{"formula": "FeNiTe2", "sg": "P-3m1", "case": "-2.4% biaxial strain in the (11-20) plane", "xc": "GGA-PBE", "average DOS within approximately ±0.2 eV of the Fermi level [states/eV per atom]": 0.900, "average Fermi velocity [10⁵ m/s]": 3.149, "strain energy [meV atom⁻¹]": 12.60, "average in-plane stress (σ_xx + σ_yy)/2 (tensile > 0) [GPa]": -4.721}
{"formula": "SnSi3", "sg": "C2", "case": "on the lattice of GeSi3", "xc": "r2SCAN meta-GGA", "average nearest-neighbour interatomic distance [Å]": 2.354, "average nearest-neighbor distance at the 4-coordinate Sn site [Å]": 2.570}